DFT results

- Fe5WSi4, (110) film, about 8 Å thick (on the ordered crystal's own axes), with Cr for the outermost Fe: r²SCAN net magnetic moment μ 0.52 μB per atom
- IrPtNi2Si4 (Pm), As substituting for Si (next to 2 Ir, 2 Ni, 2 Pt and 2 Si), 12.5% As: GGA-PBEsol electronic density of states near the Fermi level (within about 0.4 eV) 0.295 states/eV per atom